CdGa3 (space group Cmmm) was studied in DFT-PBEsol, where its energy of formation equals 0.0 eV/atom.